B2GP-PLYP-D3(BJ)//ωB97X-D3(BJ) run on gas-phase dissociative ionization e⁻ + PtMe2(PMe3) → PtMe2⁺ + PMe3 + 2 e⁻ (remark: not checked against measurements) finished: thermochemical threshold energy at 0 K = 10.31 eV
ωB97M-V//ωB97X-D3(BJ) run on the gas-phase dissociative ionization e⁻ + Co(CO)2(NO)(SMe2) → Co(CO)(NO)(SMe2)⁺ + CO + 2 e⁻ (remark: not checked against measurements; far from the other functionals; spin-contaminated) finished: thermochemical threshold energy at 0 K = 7.58 eV
B2GP-PLYP-D3(BJ)//ωB97X-D3(BJ) run on gas-phase ion-pair formation e⁻ + MnCp(CO)(CNMe) → Mn(CO)(CNMe)⁺ + Cp⁻ + e⁻, CNMe: methyl isocyanide (remark: not checked against measurements; a ground state's spin is unsure; spin-contaminated) finished: thermochemical threshold energy at 0 K = 7.01 eV
ωB97M-V//ωB97X-D3(BJ) run on gas-phase ion-pair formation e⁻ + SnCl(NMe2) → SnCl⁻ + NMe2⁺ (rearranged) + e⁻ (remark: not checked against measurements) finished: thermochemical threshold energy at 0 K = 7.18 eV
CCSD(T)//ωB97X-D3(BJ) run on dissociative electron ionisation of an isolated WHCl5 molecule into WHCl4⁺, atomic chlorine and 2 outgoing electrons (remark: not checked against measurements) finished: thermochemical threshold energy at 0 K = 10.33 eV
B2GP-PLYP-D3(BJ)//ωB97X-D3(BJ) run on gas-phase ion-pair formation e⁻ + BMe2(tBu) → BMe2⁺ + tBu⁻ + e⁻ (remark: not checked against measurements) finished: thermochemical threshold energy at 0 K = 10.03 eV
B2GP-PLYP-D3(BJ)//ωB97X-D3(BJ) run on gas-phase dissociative electron attachment e⁻ + LaH(OEt)2 → LaH(OEt)⁻ + OEt (remark: not checked against measurements; a structure keeps a stray imaginary mode) finished: thermochemical threshold energy at 0 K = 4.12 eV
B2GP-PLYP-D3(BJ)//ωB97X-D3(BJ) run on gas-phase dissociative ionization e⁻ + YEt2(NH2) → YEt(NH2)⁺ (rearranged) + C2H5 + 2 e⁻ (remark: not checked against measurements) finished: thermochemical threshold energy at 0 K = 7.95 eV
r2SCAN-D4//ωB97X-D3(BJ) run on gas-phase dissociative electron attachment e⁻ + Ni(CO)3(NCMe) → Ni(CO)2(NCMe)⁻ + CO, NCMe: acetonitrile (remark: not checked against measurements; the double hybrid and the other functionals disagree) finished: thermochemical threshold energy at 0 K = 0.61 eV
ωB97M-V//ωB97X-D3(BJ) run on gas-phase dissociative ionization e⁻ + CuF(hfac) → Cu(hfac)⁺ + F + 2 e⁻, hfac: hexafluoroacetylacetonato (remark: not checked against measurements) finished: thermochemical threshold energy at 0 K = 12.54 eV
r2SCAN-D4//ωB97X-D3(BJ) run on the gas-phase ion-pair formation e⁻ + PH(NEt2)2 → P(NEt2)2⁺ + H⁻ + e⁻ (remark: not checked against measurements) finished: thermochemical threshold energy at 0 K = 7.64 eV
PBE0-D3(BJ)//ωB97X-D3(BJ) run on the gas-phase dissociative ionization e⁻ + Mo(CO)5(py) → Mo(CO)5 + pyridine⁺ + 2 e⁻, py: pyridine (remark: not checked against measurements) finished: thermochemical threshold energy at 0 K = 10.35 eV
PBE0-D3(BJ)//ωB97X-D3(BJ) run on gas-phase dissociative electron attachment e⁻ + P(NEt2)2(OH) → P(NEt2)2⁻ + OH (remark: not checked against measurements) finished: thermochemical threshold energy at 0 K = 3.48 eV
ωB97M-V//ωB97X-D3(BJ) run on the gas-phase ion-pair formation e⁻ + ScCl2(OtBu) → ScCl(OtBu)⁺ + Cl⁻ + e⁻ (remark: not checked against measurements) finished: thermochemical threshold energy at 0 K = 7.85 eV
r2SCAN-D4//ωB97X-D3(BJ) run on dissociative ionization of isolated Pd(NH2)(2,4-pentanedionate) by electron impact, forming Pd(NH2) plus a rearranged 2,4-pentanedionate cation and 2 electrons, acac: acetylacetonato (remark: not checked against measurements) finished: thermochemical threshold energy at 0 K = 11.62 eV
PBE0-D3(BJ)//ωB97X-D3(BJ) run on gas-phase dissociative ionization e⁻ + Ru(CO)(tBu-dad) → Ru(tBu-dad)⁺ + CO + 2 e⁻, tBu-dad: 1,4-di-tert-butyl-1,4-diazabutadiene (remark: not checked against measurements; a ground state's spin is unsure) finished: thermochemical threshold energy at 0 K = 7.68 eV
CCSD(T)//ωB97X-D3(BJ) run on the gas-phase dissociative electron attachment e⁻ + GaCl3(NHMe2) → GaCl2(NHMe2) + Cl⁻ (remark: not checked against measurements) finished: thermochemical threshold energy at 0 K = 1.07 eV
CCSD(T)//ωB97X-D3(BJ) run on gas-phase dissociative ionization e⁻ + InMe(NHtBu) → In(NHtBu)⁺ + CH3 + 2 e⁻ (remark: not checked against measurements) finished: thermochemical threshold energy at 0 K = 7.98 eV
CCSD(T)//ωB97X-D3(BJ) run on process e⁻ + TaCl4(OH) → TaCl4⁻ + OH (DEA, gas phase) (remark: not checked against measurements; a ground state's spin is unsure) finished: thermochemical threshold energy at 0 K = 2.56 eV
ωB97M-V//ωB97X-D3(BJ) run on gas-phase dissociative ionization e⁻ + Ti(OMe)4(OMe2) → Ti(OMe)3(OMe2) + OCH3⁺ (rearranged) + 2 e⁻ (remark: not checked against measurements) finished: thermochemical threshold energy at 0 K = 10.93 eV
CCSD(T)//ωB97X-D3(BJ) run on gas-phase dissociative ionization e⁻ + TeCl(NHtBu) → TeCl + NHtBu⁺ (rearranged) + 2 e⁻ (remark: not checked against measurements) finished: thermochemical threshold energy at 0 K = 7.33 eV
CCSD(T)//ωB97X-D3(BJ) run on the gas-phase dissociative ionization e⁻ + ZnMe2(SMe2) → ZnMe(SMe2)⁺ + CH3 + 2 e⁻ (remark: not checked against measurements) finished: thermochemical threshold energy at 0 K = 8.18 eV
CCSD(T)//ωB97X-D3(BJ) run on reaction Co(CO)2(NO)(PH3)(g) + e⁻ → Co(CO)2(PH3)(g) + NO⁻(g) (remark: not checked against measurements; some of this molecule's thresholds have a large triples correction; spin-contaminated) finished: thermochemical threshold energy at 0 K = 2.34 eV
CCSD(T)//ωB97X-D3(BJ) run on gas-phase dissociative ionization e⁻ + AlMe2(CH2Ph) → AlMe(CH2Ph)⁺ (rearranged) + CH3 + 2 e⁻ (remark: not checked against measurements) finished: thermochemical threshold energy at 0 K = 9.33 eV
ωB97M-V//ωB97X-D3(BJ) run on dipolar dissociation (DD) channel e⁻ + Mn(SiH3)(CO)5 → [SiH3]⁻ + [Mn(CO)5]⁺ + e⁻ (gas phase) (remark: not checked against measurements; far from the other functionals; the double hybrid and the other functionals disagree) finished: thermochemical threshold energy at 0 K = 8.33 eV
CCSD(T)//ωB97X-D3(BJ) run on gas-phase dissociative ionization e⁻ + GaMe2(NMe2) → GaMe2 + NMe2⁺ (rearranged) + 2 e⁻ (remark: not checked against measurements) finished: thermochemical threshold energy at 0 K = 9.31 eV
B2GP-PLYP-D3(BJ)//ωB97X-D3(BJ) run on gas-phase ion-pair formation e⁻ + BCl2(hfac) → BCl2⁺ + hfac⁻ + e⁻, hfac: hexafluoroacetylacetonato (remark: not checked against measurements) finished: thermochemical threshold energy at 0 K = 8.71 eV
ωB97M-V//ωB97X-D3(BJ) run on the gas-phase dissociative ionization e⁻ + Co(CO)(NO)(NMe3) → Co(CO)(NO) + NMe3⁺ + 2 e⁻ (remark: not checked against measurements; spin-contaminated) finished: thermochemical threshold energy at 0 K = 8.97 eV
PBE0-D3(BJ)//ωB97X-D3(BJ) run on gas-phase dissociative electron attachment e⁻ + Hf(OMe)4(thf) → Hf(OMe)3(thf) + OCH3⁻, thf: tetrahydrofuran (remark: not checked against measurements) finished: thermochemical threshold energy at 0 K = 3.47 eV
CCSD(T)//ωB97X-D3(BJ) run on the gas-phase dissociative electron attachment e⁻ + MoCl4(OMe) → MoCl4⁻ + OCH3 (remark: not checked against measurements; a large triples correction) finished: thermochemical threshold energy at 0 K = -0.42 eV
CCSD(T)//ωB97X-D3(BJ) run on dissociative electron ionisation of an isolated SF5Br molecule into SF5⁺, atomic bromine and 2 outgoing electrons (remark: not checked against measurements) finished: thermochemical threshold energy at 0 K = 11.46 eV
PBE0-D3(BJ)//ωB97X-D3(BJ) run on gas-phase dissociative ionization e⁻ + Zr(NHMe)(NMe2)3 → Zr(NHMe)(NMe2)2⁺ + NMe2 + 2 e⁻ (remark: not checked against measurements) finished: thermochemical threshold energy at 0 K = 8.82 eV